Computed values

WO₃ in non-crystalline form, reaction W-O + H2S → W-SH + H-O of one molecule with one W-O bond, at one 1.94 Å bond picked for a low transition state, with the attacked W bonded to 5 O, and the leaving O to 2 W at an angle of 105° to the bond by rev-vdW-DF2 on r2SCAN+rVV10 geometries (remark: not checked against measurements; a learned potential made the glass; other bonds change too; its cells are open ones, with large voids; the search is unsure in glasses with a metal; counted from a lower form of the glass) → energy of the molecular precursor state relative to the gas-phase molecule plus the empty glass -0.86 eV
T-phase (P42/nmc) Hf₀.₅Zr₀.₅O₂ (100) film with 8 layers of metal ions and vacuum on both sides, indexed on a 3.6 × 3.6 × 5.2 Å cell, Hf and Zr in alternate planes, with 3 HCl taken up on each face per 37 Å² cell by r2SCAN+rVV10 (remark: not checked against measurements) → cation sublattice layer spacing L1–L2 (L1 at the surface, both faces averaged) 1.587 Å, cation sublattice layer spacing L2–L3 (L1 at the surface, both faces averaged) 1.915 Å, cation sublattice layer spacing L3–L4 (L1 at the surface, both faces averaged) 1.753 Å, cation sublattice layer spacing L4–L5 (L1 at the surface, both faces averaged) 1.814 Å
amorphous In-Ga oxide (In:Ga = 1:5), O atom (neighbours Ga at 1.98 Å (which has 5 O), Ga at 1.99 Å (5 O), In at 2.08 Å (4 O)), defect-free, quenched sample 7 by r2SCAN meta-GGA (remark: not checked against measurements; a learned potential made the glass) → initial-state ΔBE(O 1s) vs. the O mean in the defect-free film -0.59 eV
am-InGaZnO₄, In atom (bonded to 6 O; 3.98 Å from the defect) at an O vacancy holding one H (charge -1; as H on metal; the missing O was bonded to 1 In, 2 Ga and 1 Zn; nearest metals Zn at 1.9 Å, Ga at 1.9 Å, In at 2.5 Å, Ga at 2.9 Å and Ga at 3.1 Å) by HSE06 on r2SCAN geometries (remark: such values missed their lab check, which had only other elements; a learned potential made the glass; it may ionize in a larger cell; metals trap two of the electrons, and in HSE06 such forms are almost never as stable as charge +1; includes a lasting rearrangement of the glass) → ¹¹⁵In quadrupolar coupling constant C_Q 176 MHz
indium zinc oxide (amorphous, 1 In per 5 Zn), hydroxyl's H at interstitial H (charge -1; with two electrons trapped on metals) by HSE06 on r2SCAN geometries (remark: such values missed their lab check, which had only other elements; a learned potential made the glass; most sites may ionize in a larger cell; some sites include a lasting rearrangement of the glass; most sites are probably less stable than at charge +1) → size of the quadrupole coupling C_Q of ²H, mean over the 11 sites where its O is bonded to 3 Zn 0.230 MHz
a-InGaZnO (In:Ga:Zn = 3:2:1), O atom (bonded to 2 In and 1 Ga; 2.78 Å from the defect) at interstitial H (charge -1; as a hydroxyl; nearest metals Ga at 2.4 Å, In at 2.8 Å, In at 3.0 Å, In at 3.2 Å and Ga at 3.2 Å) by r2SCAN meta-GGA (remark: such values missed their lab check; a learned potential made the glass; it may ionize in a larger cell; metals trap two of the electrons, and in HSE06 such forms are almost never as stable as charge +1; includes a lasting rearrangement of the glass) → C_Q(¹⁷O) 5.61 MHz, quadrupole asymmetry parameter η 0.71
wurtzite Al₀.₆₇Sc₀.₃₃N(0001) capacitor with Ru(0001) electrodes under short-circuit boundary conditions, 8 cation planes thick, ordered alloy with zigzag chains of the rarer cation, hcp Ru strained to fit the film, abrupt single-domain model, with 1/3 N removed for each outermost cation at its top interface, polarized toward the top interface by RPBE on r2SCAN+rVV10 geometries (remark: not checked against measurements) → internal electric field along the film normal (positive along the polarization) -2.7 MV/cm
ruthenium aluminide (Pm-3m), randomly placed Nb atoms on Al sites, 6.1 per 100 lattice sites, or 12% of the Al sites, atoms at rest, averaged over directions by LDA + Kubo-Greenwood on PBEsol geometries → electrical resistivity in the T → 0 limit 28.1 μΩ cm, ratio of residual resistivity ρ0 to defect content 4.6 μΩ cm per % of sites
ferroelectric orthorhombic hafnium oxide, C_O center, on the O site with 4 Hf neighbours at a mean 2.18 Å, net spin 1 μB at charge +5 and 0 μB at charge +4 by r2SCAN meta-GGA (remark: it has rearranged away from the named sites; one charge is never the lowest (negative U); an unsure charge correction; a lower structure may be missing) → offset ΔQ of the potential energy curve minima for charge states +5 and +4 2.55 amu^½ Å, peak atomic displacement for the +5/+4 charge-state pair 0.22 Å
Ga-doped polar orthorhombic ZrO₂ (Pca2₁) with Ga on 6.25% of cation sites and charge-compensating vacancies on 1.56% of O sites, (111) film at 0% biaxial strain, one quasi-random Zr30Ga2O63 cell, uniform polarization reversal with the polar and spacer layers swapping roles by r2SCAN meta-GGA (remark: the same calculation in r2SCAN+rVV10 missed its lab check; real films switch at far lower fields) → forward-switching intrinsic Ec, from the steepest gradient of the energy–polarization path 4.5 MV/cm, intrinsic coercive field for backward switching, from the steepest slope of the energy path 3.0 MV/cm
single Fe atom adsorbed on monolayer 1T-PtSe₂ by rev-vdW-DF2 (remark: the same calculation in r2SCAN+rVV10 missed its lab check on metal adatoms) → adsorption energy relative to the free atom (negative = bound) -2.336 eV
gaseous VEt4⁻, triplet, anion of: tetraethylvanadium by ωB97X-D3(BJ) → ZPE 6.861 eV
bare monoclinic-phase ZrO₂ (-111) substrate, C atom (in C12H29N3Ta; bonded to N and 3 C) of reacted Ta(NtBu)(NEt2)3 (split into C12H29N3Ta (on O and Zr) and C4H10N (on Zr)), coverage 0.56 per nm² by HSE06 ΔSCF on r2SCAN+rVV10 geometries (remark: its lab check passed, but had no case like this; other products may be lower) → C 1s BE (vs. E_vac of the adsorbate-free surface, one-point calibration to experiment) 291.24 eV
a-InGaZnO (In:Ga:Zn = 1:3:2), In atom (bonded to 4 O; to 5 O without the defect; 2.63 Å from the defect) at interstitial H (charge -1; as a hydroxyl; nearest metals Ga at 2.4 Å, Zn at 2.5 Å, In at 2.6 Å, Zn at 2.8 Å and Zn at 2.8 Å) by r2SCAN meta-GGA (remark: such values missed their lab check, which had only other elements; a learned potential made the glass; metals trap two of the electrons, and in HSE06 such forms are almost never as stable as charge +1) → ¹¹⁵In quadrupolar coupling constant C_Q -262 MHz, quadrupole asymmetry parameter η 0.89
C dangling bond (backed by three C, a C on a Si site of the top layer) with added S near the interface of SiO2 on the polar faces of 4H-SiC (model 4), 1.1 Å into the 4H-SiC from interface 1, the Si face, (0001), of 4H-SiC against SiO2 by r2SCAN meta-GGA (remark: one site in one model; one charge is only metastable; a lower structure may be missing; a nearby site is lower; a lower state of another sort isn't counted; its depth differs with its charge; the same calculation in HSE06 missed its lab check) → Et − Ev (+1/0), 4H-SiC -0.10 eV
hexagonal lanthanum oxide, Hᵢ–Hᵢ pair, charge 0, C2h symmetry, local vibrational mode: the 3rd highest of 4, mainly a rattling of the whole H2 molecule by r2SCAN meta-GGA → modal KE fraction on the other defect H 0.48, fraction of the mode's kinetic energy on one of the two H atoms of the defect 0.46, polar angle θ of the displacement relative to c (other H of the two in the defect) 56 degrees
copper (Fm-3m), Rh-H pair (Rh on Cu's site and interstitial H), 108-site supercell, 1.67 Å apart, sharing 3 host neighbours, H beside 3 Cu by r2SCAN meta-GGA (remark: not checked against measurements) → pair binding energy (positive when binding is favorable) 0.006 eV
Ba-doped polar orthorhombic ZrO₂ (Pca2₁) with Ba on 6.25% of cation sites and charge-compensating vacancies on 3.12% of O sites, (001) film at +2% biaxial strain, one quasi-random Zr30Ba2O62 cell, uniform polarization reversal with oxygen crossing the cation planes, through Pbcm by HSE06 on r2SCAN+rVV10 geometries (remark: not checked against measurements) → polarization reversal barrier 153.8 meV per formula unit
rutile SnO2 (P42/mnm), N on O's site next to Zn on Sn's site, charge 0, spin 1/2, about C1 symmetry by DD-PBE0 on HSE06 geometries → net spin magnetization summed over all N sites 0.69 electrons, net spin magnetization summed over all O sites 0.30 electrons, net spin magnetization summed over all Sn sites 0.00 electrons, net spin magnetization summed over all Zn sites 0.01 electrons
monoclinic β-Ga₂O₃ (C2/m) with 8.33% of the Ga atoms replaced by Ta (3.2×10²¹ cm⁻³), periodic array of neutral dopants, site beside 6 O, at the undoped r2SCAN lattice, site symmetry m, no spin-orbit coupling by TASK on r2SCAN geometries (remark: not checked against measurements) → theoretical forbidden energy gap of the dopant-free host 4.060 eV
reaction AlH3(N(CH3)3)* → AlH2(N(CH3)3)* + H* on Al/Ir-terminated IrAl(110) precovered with 15.6 Ir per nm², 1.02 nm² cell by optB88-vdW//rev-vdW-DF2 (remark: the same calculation in rev-vdW-DF2 missed its lab check on clean surfaces' barriers; the clean surface's value is doubtful) → transition-state energy relative to that on the clean surface, both referenced to the gas phase -0.47 eV
gas-phase reaction TiF₄ + CH₃SH → Ti(CH₃S)F₃ + HF by r2SCAN-D4//ωB97X-D3(BJ) (remark: the same calculation in ωB97M-V missed its lab check on transition metals' reaction enthalpies) → enthalpy change of the reaction at 298 K 79.6 kJ/mol
alpha-quartz SiO2 (P3221), Mg on Si's site next to interstitial Cu, charge -1 by r2SCAN meta-GGA → Bader charge of one O atom 3.3 Å from the defect center -1.61 e, Bader charge of one Si atom 3.5 Å from the defect center 3.23 e, Bader charge of one O atom 3.5 Å from the defect center -1.64 e, Bader charge of one O atom 3.7 Å from the defect center -1.64 e, Bader charge of one Si atom 3.8 Å from the defect center 3.23 e, Bader charge of one Si atom 4.1 Å from the defect center 3.25 e
vacancy-compensated Y-doped zinc-blende ZnO (Y on 4.17% and vacancies on 2.08% of cation sites), stress-free, one quasi-random Zn45Y2O48 cell by HSE06 on r2SCAN+rVV10 geometries (remark: this method missed its lab check) → theoretical Eg (counting any defect levels) 2.6 eV